Calculated properties

Task: estimate the ωB97M-V//ωB97X-D3(BJ) result for gaseous AlMe(vinyl)⁻ (anion of: methyl(vinyl)aluminium).
Answer: 2S+1 (ground state) 1

Q: What does ωB97M-V//ωB97X-D3(BJ) give for gaseous TiF2⁻ (anion of: titanium difluoride)?
A: The 2S+1 (ground state) is 2.

Q: What does ωB97M-V//ωB97X-D3(BJ) give for gaseous Cu(OH)(Me-amd)⁺ (cation of: (N,N'-dimethylacetamidinato)(hydroxo)copper) (remark: a ground state's spin is unsure)?
A: The 2S+1 (ground state) is 3.

Task: estimate the ωB97M-V//ωB97X-D3(BJ) result for gaseous WF3(NH2) (name: amidotrifluorotungsten).
Answer: 2S+1 (ground state) 1

Task: estimate the ωB97M-V//ωB97X-D3(BJ) result for gaseous VO(OiPr)2⁺ (cation of: diisopropoxooxovanadium).
Answer: 2S+1 (ground state) 1

Task: estimate the ωB97M-V//PBE0-D3(BJ) result for gaseous PdCp2 (remark: a ground state's spin is unsure).
Answer: ground-state 2S+1 3

Task: estimate the ωB97M-V//PBE0-D3(BJ) result for gaseous Ir(acnac)3 (acnac: 4-methylamino-3-penten-2-onato).
Answer: ground-state 2S+1 1

Task: estimate the ωB97M-V//ωB97X-D3(BJ) result for gaseous CBr3⁻ (anion of: tribromomethyl radical).
Answer: 2S+1 (ground state) 1

Task: estimate the ωB97M-V//PBE0-D3(BJ) result for gaseous Pd(mmp)2 (mmp: 1-methoxy-2-methyl-2-propoxo).
Answer: ground-state 2S+1 1

Q: What does ωB97M-V//ωB97X-D3(BJ) give for gaseous Sr(allyl)⁻ (anion of: (allyl)strontium)?
A: The 2S+1 (ground state) is 1.

Q: What does ωB97M-V//ωB97X-D3(BJ) give for gaseous IrMe2⁻ (anion of: dimethyliridium) (remark: a ground state's spin is unsure)?
A: The 2S+1 (ground state) is 1.

Q: What does ωB97M-V//ωB97X-D3(BJ) give for gaseous WO2(NH2)⁺ (cation of: amidodioxotungsten)?
A: The 2S+1 (ground state) is 1.

Q: What does ωB97M-V//ωB97X-D3(BJ) give for gaseous IrF (name: iridium monofluoride)?
A: The 2S+1 (ground state) is 3.

Task: estimate the ωB97M-V//ωB97X-D3(BJ) result for gaseous PtI⁺ (cation of: platinum monoiodide) (remark: the ion may have a lower form).
Answer: 2S+1 (ground state) 3

Task: estimate the ωB97M-V//ωB97X-D3(BJ) result for gaseous Ir(Me-amd)2⁺ (cation of: bis(N,N'-dimethylacetamidinato)iridium) (remark: a ground state's spin is unsure).
Answer: 2S+1 (ground state) 1

Q: What does ωB97M-V//ωB97X-D3(BJ) give for gaseous RhH(NH2)Cl3 (remark: a species has a lower, rearranged form)?
A: The multiplicity of the electronic ground state is 3.

Q: What does ωB97M-V//ωB97X-D3(BJ) give for gaseous Hf(O)H⁺ (rearranged, cation of: hydridooxohafnium)?
A: The 2S+1 (ground state) is 3.

Q: What does ωB97M-V//ωB97X-D3(BJ) give for gaseous GeFBr2⁺ (cation of: dibromofluorogermyl radical)?
A: The 2S+1 (ground state) is 1.

Task: estimate the ωB97M-V//ωB97X-D3(BJ) result for gaseous Ru(iPrCp) (name: (isopropylcyclopentadienyl)ruthenium).
Answer: 2S+1 (ground state) 2

Q: What does ωB97M-V//PBE0-D3(BJ) give for gaseous Mo(OiPr)5?
A: The ground-state 2S+1 is 2.

Q: What does ωB97M-V//ωB97X-D3(BJ) give for gaseous Ni(OAc)⁺ (cation of: (acetato)nickel)?
A: The 2S+1 (ground state) is 3.

Task: estimate the ωB97M-V//ωB97X-D3(BJ) result for gaseous AuMe2⁻ (anion of: dimethylgold).
Answer: 2S+1 (ground state) 1

Task: estimate the ωB97M-V//ωB97X-D3(BJ) result for gaseous MoMeF3⁻ (anion of: trifluoro(methyl)molybdenum).
Answer: 2S+1 (ground state) 4

Q: What does ωB97M-V//ωB97X-D3(BJ) give for gaseous TaFCl3⁻ (anion of: trichlorofluorotantalum) (remark: spin-contaminated)?
A: The 2S+1 (ground state) is 1.